Calculated properties

| crystal | symmetry | theory | result |
|---|---|---|---|
| PdSnP | No. 14 | DFT (r2SCAN) | V/N 19.3 Å^3/atom |
| Li$_3$LaPu$_2$S$_6$ | No. 12 | DFT (r2SCAN) | V/N 22.1 Å^3/atom |
| KSmTe$_2$ | No. 166 | r2SCAN+rVV10 | bulk modulus B$_0$ 31 GPa |
| Tl(BF$_4$)F | No. 2 | DFT (r2SCAN) | m$_e$* 3.10 m0 |
| Ca3SbP | C2/m | r2SCAN+rVV10 | formation energy from the elements -1.23 eV/atom |
| NiIrSe$_6$ | No. 2 | DFT (r2SCAN) | largest sphere-integrated spin magnetic moment 0.17 Bohr magnetons |
| CaRh$_2$Zn$_9$ | No. 141 | DFT (r2SCAN) | D(E$_F$) 0.41 per eV per atom |
| C$_{10}$H$_8$CaCuO$_{11}$ | No. 15 | r2SCAN+rVV10 | depth of the other spin channel's band edge below the valence band maximum 0.06 eV; width of the fully spin-polarized energy window above the CBM 1.21 eV |